Task: estimate the SevenNet-l3i5 (machine-learned potential) result for LuBiAl<sub>2</sub>O<sub>6</sub> (space group P4/mmm).
Answer: formation energy -2.57 eV per atom

Q: What does PET-OMat-S (machine-learned potential) give for Nb<sub>3</sub>W<sub>2</sub> (space group C2/m)?
A: The formation energy is -0.02 eV per atom.